Simulation summary

crystal	space group	case	method	remark	result
PdSi	Pnma	Si vacancy	r2SCAN + defect scattering theory	not checked against measurements	direction-averaged residual resistivity per atomic percent in the dilute limit 16.3 μΩ cm per at.%; a-axis residual resistivity per atomic percent in the dilute limit 12.1 μΩ cm per at.%; Δρ0,b/c in the dilute limit 16.8 μΩ cm per at.%; Δρ0,c per at.% in the dilute limit 20.1 μΩ cm per at.%
α-cristobalite SiO2(101) with 4.9 single silanols per nm²	-	reaction O-SiHMe2* + H → O-SiMe2* + H2 (hydrogen abstraction by a radical; following O-H* + SiH2Me2 → O-SiHMe2* + H2; the grafted Si is bonded to one O of the surface), 1.63 nm² cell	r2SCAN+rVV10	not checked against measurements	ΔE_rxn (separated reactants → separated products) -0.53 eV; pre-desorption reaction energy E_rxn (vs. separated reactants) -0.57 eV; energy cost of releasing the product molecule from the surface into the gas phase 0.04 eV
scandium and fluorine co-doped monoclinic HfO2 (P21/c) with cation-site and anion-site dopant fractions of 6.25% and 3.12% respectively	-	stress-free, one quasi-random Hf30Sc2O62F2 cell	HSE06 on r2SCAN+rVV10 geometries	not checked against measurements	energy above the polar orthorhombic phase (Pca2_1) -68.4 meV per formula unit
Sr-doped wurtzite Zn0.67Mg0.33O with Sr on 8.33% of cation sites	-	stress-free, one quasi-random Zn28Mg16Sr4O48 cell, single domain	DFT-HSE06	not checked against measurements	elastic constant C11 183 GPa; elastic constant C12 105 GPa; elastic constant C13 92 GPa; elastic constant C33 169 GPa; elastic constant C44 42 GPa
HfO2:Ba (Pca2₁, 3.12% cation-site substitution, 1.56% of O sites vacant for charge balance)	-	(111) film at -2% biaxial strain, one quasi-random Hf31BaO63 cell, single domain, axis 1 the long one and 3 along the polarization as counted from fluorite	r2SCAN+rVV10	-	e33^clamped-ion 0.57 C/m2; e33, ionic part -2.50 C/m2; unrelaxed-ion elastic constant C33 460 GPa
gas-phase reaction e + SeBr(NH2) → NH2⁺ + SeBr + 2e	-	-	PBE0-D3(BJ)//ωB97X-D3(BJ)	not checked against measurements	thermochemical reaction threshold ΔE(0 K) 13.60 eV
amorphous In-Ga-Zn oxide (In:Ga:Zn = 10:1:1)	-	O atom (bonded to 3 In and 1 Zn; 2.82 Å from the defect) at an O vacancy holding one H (charge +1; as H on metal; the missing O was bonded to 3 In; nearest metals In at 2.1 Å, In at 2.3 Å, In at 2.4 Å, In at 2.9 Å and Zn at 3.2 Å)	DFT-r2SCAN	not checked against measurements; a learned potential made the glass; without the cell's charged background, about 0.2 eV higher per unit of positive charge; with the core hole its sign may differ	O 1s XPS binding energy shift (initial-state approximation) referenced to the mean of all O sites in the defect-free film 0.04 eV; initial-state oxygen 1s core-electron binding energy minus that of the same atom without the defect 0.04 eV
amorphous oxide of Ga and Zn in the atomic ratio 2:1	-	Zn atom (bonded to 4 O; 3.98 Å from the defect) at an O vacancy holding one H (charge +1; as H on metal; the missing O was bonded to 2 Ga and 2 Zn; nearest metals Ga at 1.8 Å, Zn at 2.1 Å, Ga at 2.4 Å, Zn at 2.6 Å and Ga at 3.4 Å)	DFT-r2SCAN	such values missed their lab check; a learned potential made the glass	⁶⁷Zn NMR quadrupolar coupling parameter C_Q -7.3 MHz; electric field gradient asymmetry parameter 0.67
β-Ga2O3	No. 12	point defect Nb_Ga, on the 4i site with 6 O neighbours at a mean 2.00 Å	DFT-r2SCAN	-	Bader charge on Nb for defect charge state q = +2 2.92 e; Bader charge on Nb for defect charge state q = +1 2.53 e
InGaZnO4 (amorphous)	-	Ga atom (bonded to 5 O; 3.69 Å from the defect) at an O vacancy (charge 0; the missing O was bonded to 3 In and 1 Ga; nearest metals In at 1.5 Å, In at 2.1 Å, Ga at 2.5 Å, In at 2.8 Å and Ga at 3.5 Å)	DFT-r2SCAN	such values missed their lab check; a learned potential made the glass	⁷¹Ga NMR quadrupolar coupling parameter C_Q -16.5 MHz; electric field gradient asymmetry parameter 0.12
amorphous WO3 with an OH density of 4.1 nm⁻², as a model of native W oxide	-	reaction O-H* + HfCl4 → O-HfCl3* + HCl at a full inhibitor layer of acetic acid (bound by AcOH + OH* → C2H3O2* + H2O; 3.4 per nm²), 1.46 nm² cell	ωB97M-V//r2SCAN+rVV10	not checked against measurements; from a constrained structure, not a true saddle; one patch of a glass that a learned potential made	TS energy relative to separated reactants 0.21 eV; activation energy from the adsorbed state 1.77 eV; transition-state destabilization by the inhibitor (positive if raised), inhibited minus uninhibited surface at their respective best sites 0.92 eV
the gas-phase dissociative electron attachment e⁻ + InMe(OiPr) → In(OiPr) + CH3⁻	-	-	B2GP-PLYP-D3(BJ)//ωB97X-D3(BJ)	not checked against measurements	thermochemical reaction threshold ΔE(0 K) 0.59 eV
ZnO:S (wurtzite, 4.17% of anion sites substituted)	-	stress-free, Zn48O46S2 cell, single domain	DFT-HSE06	the same calculation in r2SCAN+rVV10 missed its lab check	piezoelectric strain constant d33 9.6 pm/V; piezoelectric strain constant d31 -4.7 pm/V; piezoelectric strain constant d15 -10.0 pm/V; effective d33,f of a film clamped by its substrate, along c 5.27 pm/V
pristine Mo(110)	-	inhibitor layer of CF3C2H4SH (bound by CF3C2H4SH → C3H4SF3* + ½ H2), 1.54 nm² cell	optB88-vdW//r2SCAN+rVV10	r2SCAN+rVV10 missed its lab check on layers' densities and losses; its electronic state is in doubt	differential adsorption reaction energy per molecule, 0 → 0.7 molecules/nm² (negative = exothermic) -2.61 eV; differential adsorption reaction energy per molecule, 0.7 → 1.3 molecules/nm² (negative = exothermic) -2.71 eV; differential adsorption reaction energy per molecule, 1.3 → 2 molecules/nm² (negative = exothermic) -2.68 eV; differential adsorption reaction energy per molecule, 2 → 2.6 molecules/nm² (negative = exothermic) -2.74 eV; differential adsorption reaction energy per molecule, 2.6 → 3.3 molecules/nm² (negative = exothermic) -2.71 eV; differential adsorption reaction energy per molecule, 3.3 → 3.9 molecules/nm² (negative = exothermic) -2.75 eV
clean (100) surface of TiN	-	reaction AlHMe2 → C2H6Al* + H* (by C-H scission, on the surface's metal atoms; AlHMe2 = hydridodimethylaluminium), 1.16 nm² cell, gas at 10 Pa	transition-state theory on rev-vdW-DF2//r2SCAN+rVV10	this method missed its lab check on sticking probabilities; assumes that the H is carried off	log10 of the site-normalised net rate (s⁻¹) at 150 °C, parallel reactions not considered -7.8; log10 of the site-normalised net rate (s⁻¹) at 250 °C, parallel reactions not considered -3.9; log10 of the site-normalised net rate (s⁻¹) at 350 °C, parallel reactions not considered -1.3; log10 of the site-normalised net rate (s⁻¹) at 450 °C, parallel reactions not considered 0.3
gaseous C2H5F	-	name: fluoroethane	binary-encounter-Bethe (BEB) theory on Hartree-Fock orbitals with an ωB97M-V threshold	not checked against measurements; its ionization threshold is unsure	rate coefficient for ionization by electron impact (Maxwell–Boltzmann distribution, k_BT_e = 2 eV) 4e-17 m³/s; rate coefficient for ionization by electron impact (Maxwell–Boltzmann distribution, k_BT_e = 3 eV) 5e-16 m³/s; rate coefficient for ionization by electron impact (Maxwell–Boltzmann distribution, k_BT_e = 5 eV) 4.6e-15 m³/s; rate coefficient for ionization by electron impact (Maxwell–Boltzmann distribution, k_BT_e = 10 eV) 3.2e-14 m³/s
monoclinic ZrO2(-111) hydroxylated to 4.5 bridged OH groups/nm²	-	Si atom (bonded to 2 N and 2 C) of intact adsorbed SiMe2(NMe2)2, coverage 0.75 per nm²	r2SCAN ΔSCF on r2SCAN+rVV10 geometries	its lab check passed, but had no case like this; a bond of the surface opens	Si 2p3/2 core ionization energy (relative to the vacuum level of the surface with no adsorbate, calibrated using one experimental peak) 106.26 eV
clean Si(001)-(2×1) surface with a nearby Ge atom in the nearest equivalent top site without a bond to the reaction site	-	reaction GeH4(g) → GeH3* + H* (dissociative adsorption) at the two atoms of one dimer (bare Si and bare Si), 2.36 nm² cell	transition-state theory on HSE06-D3(BJ)//r2SCAN+rVV10	r2SCAN+rVV10 missed its lab check on barriers	log10 k (s⁻¹) for barrier crossing from the adsorbed state, 800 °C 10.3; log10 k (s⁻¹) for barrier crossing from the adsorbed state, 1000 °C 10.6
cubic Rh1 Si1	No. 198	isolated [110] wire in vacuum, 0.44 nm in diameter,, 8 atoms per repeat, as Rh4Si4, 300 K, current along the wire	PBEsol + non-self-consistent spin-orbit coupling on rescaled r2SCAN geometries	not checked against measurements; partly reconstructed from the ideal cut	ballistic conductance at -0.2 eV relative to the Fermi level 1.09 G₀; ballistic conductance at -0.1 eV relative to the Fermi level 1.25 G₀; ballistic conductance at +0.1 eV relative to the Fermi level 1.02 G₀; ballistic conductance at +0.2 eV relative to the Fermi level 0.990 G₀
amorphous Si3N4 with 4.3 NH2 and 4.3 NH per nm²	-	reaction [C2H3O2]* + HfCp(OMe)3 → OMe* + [C2H3O2]Hf(C5H5)(OMe)2 (HfCp(OMe)3 = (cyclopentadienyl)trimethoxohafnium) at a full inhibitor layer of acetic acid (bound by AcOH + NH2* → C2H3O2* + NH3; 4.3 per nm²), 1.16 nm² cell	HSE06-D3(BJ)//r2SCAN+rVV10	not checked against measurements; its edge-sharing tetrahedra may be unusually reactive; one patch of a glass that a learned potential made; the by-product is still bonded; the slab has a lower form	energy of the intermediate complex still containing the by-product with respect to the isolated reactants 0.31 eV
am-HfO2 with a surface OH concentration of 6.7 per nm²	-	C atom (bonded to 2 C and N) of intact adsorbed aniline, coverage 0.84 per nm²	PBEsol ΔSCF on r2SCAN+rVV10 geometries	its lab check passed, but had no case like this; one small patch, and a learned potential made the glass	C 1s core ionization energy (relative to the vacuum level of the surface with no adsorbate, calibrated using one experimental peak) 290.54 eV
gas-phase reaction Ge(dmae)2 → Ge(dmae) + dmae	-	dmae: 2-dimethylaminoethoxo	a collision-limit estimate on r2SCAN-D4//PBE0-D3(BJ)	not checked against measurements	log10(k∞,max/s⁻¹) at 200 °C -18.2; log10(k∞,max/s⁻¹) at 300 °C -11.3; log10(k∞,max/s⁻¹) at 400 °C -6.4
SiH2I2 on clean W(110)	-	coverage 0.88 per nm², reacted: split into SiH2 (on W) and 2 × I (on W), 2 I-Si bonds opened	rev-vdW-DF2	the same calculation in r2SCAN+rVV10 missed its lab check; other products may be lower	reactive adsorption energy relative to the gas-phase molecule (negative = exothermic) -5.56 eV
oxidation of the Si–Ge bond in the SiGe cluster model Si(OH)3-GeH3 by H2O2 in aqueous solution	-	3 further explicit waters, etchant at 1 mol/L, multistep oxidation	ωB97M-V/SMD//B3LYP-D4	this method missed its lab check; the change with temperature is unreliable; ωB97M-V's barriers for Ge and SiGe are far above those from measured etch rates	effective activation Gibbs energy at 80 °C (maximum rise above the lowest preceding minimum, reactants included) 108.0 kJ mol⁻¹; log10 of the Eyring rate constant per bond (s⁻¹) at 80 °C and 1 M etchant -3.1